With GFN1-xTB (tight binding), we obtain for SnSi3 [Cmcm] (-2.25% biaxial strain in the (100) plane) an energy relative to the unstrained cell of 7.865 meV/atom and a mean in-plane stress, positive in tension of -2.112 GPa. Calculations on NbNiCu2 [P4mm] with MACE-MPA-0 (machine-learned potential) (remark: doubtful: it relaxed to a cell whose proportions differ from the given one's by over 8%) yield a bulk modulus of 150 GPa.